Computed values

Task: estimate the Boltzmann equation in r2SCAN result for hexagonal InAlO3 [P63/mmc].
Answer: r2SCAN BTE coherent share of κ_lat at 300 K 0.96 %, lattice thermal conductivity anisotropy ratio κ_max/κ_min at 300 K (BTE, r2SCAN) 1.15, r2SCAN BTE phonon thermal conductivity κ_ph in the direction of poorest heat conduction at 300 K 26.32 W/(m K), mean fractional phonon linewidth at T = 300 K from r²SCAN Boltzmann transport calculations 1.04 % and κ_l,avg at T = 300 K (r²SCAN) 28.9 W/(m K)